Computed values

orthorhombic InSbO4 [Cmmm, no. 65] | r2SCAN+rVV10 with independent particles and HSE06's gap, at long wavelengths | static birefringence Δn (IPA) 0.107 | static refractive index in the independent-particle approximation 1.95
monoclinic Mg2HgTe3 [Cc, no. 9] | r2SCAN+rVV10 with independent particles and HSE06's gap, at long wavelengths | static birefringence Δn (IPA) 0.024 | static refractive index in the independent-particle approximation 2.57
Pb4HfTi3O12 [I4mm] | r2SCAN with independent particles and HSE06's gap, at long wavelengths | static birefringence Δn (IPA) 0.021 | static refractive index in the independent-particle approximation 2.30
Pb4Lu2O7 [P-42m] | r2SCAN with independent particles and HSE06's gap, at long wavelengths | static birefringence Δn (IPA) 0.110 | static refractive index in the independent-particle approximation 2.34
Cu2CdSiTeSe3 [Cm] | r2SCAN+rVV10 with independent particles and HSE06's gap, at long wavelengths | static birefringence Δn (IPA) 0.088 | static refractive index in the independent-particle approximation 2.85
triclinic Pb4La2O7 [P-1, no. 2] | r2SCAN with independent particles and HSE06's gap, at long wavelengths | static birefringence Δn (IPA) 0.074 | static refractive index in the independent-particle approximation 2.14
BaCuO2 [Cmcm] | r2SCAN+U with independent particles and r2SCAN+U's gap, at long wavelengths | static birefringence Δn (IPA) 0.813 | static refractive index in the independent-particle approximation 2.36
orthorhombic CuHgSeI [Pmma, no. 51] | r2SCAN with independent particles and HSE06's gap, at long wavelengths | static birefringence Δn (IPA) 0.297 | static refractive index in the independent-particle approximation 2.68
hexagonal La3BeTiTe3S4 [P63, no. 173] | r2SCAN with independent particles and HSE06's gap, at long wavelengths | static birefringence Δn (IPA) 0.139 | static refractive index in the independent-particle approximation 2.82
orthorhombic La2ZnO4 [Pnma, no. 62] | r2SCAN with independent particles and HSE06's gap, at long wavelengths | static birefringence Δn (IPA) 0.024 | static refractive index in the independent-particle approximation 1.91
orthorhombic La3TiO6 [Cmc21, no. 36] | r2SCAN+U with independent particles and r2SCAN+U's gap, at long wavelengths | static birefringence Δn (IPA) 0.075 | static refractive index in the independent-particle approximation 2.16
tetragonal GeSe2 [P42/nmc, no. 137] | r2SCAN with independent particles and HSE06's gap, at long wavelengths | static birefringence Δn (IPA) 0.066 | static refractive index in the independent-particle approximation 2.75; vs experiment: GeSe2 (phase not stated): refractive index 2.65 (at 589 nm, least principal value)
Hg2TaNbO6 [P3] | r2SCAN with independent particles and HSE06's gap, at long wavelengths | static birefringence Δn (IPA) 0.184 | static refractive index in the independent-particle approximation 2.12
orthorhombic Zn2SnSeSCl4 [Pmm2, no. 25] | r2SCAN+rVV10 with independent particles and HSE06's gap, at long wavelengths | static birefringence Δn (IPA) 0.039 | static refractive index in the independent-particle approximation 2.04
Rb3MgTiBr9 [P-31m] | r2SCAN with independent particles and HSE06's gap, at long wavelengths | static birefringence Δn (IPA) 0.002 | static refractive index in the independent-particle approximation 1.90
orthorhombic Sr2CuO3 [Immm, no. 71] | r2SCAN+U with independent particles and r2SCAN+U's gap, at long wavelengths | static birefringence Δn (IPA) 0.656 | static refractive index in the independent-particle approximation 2.28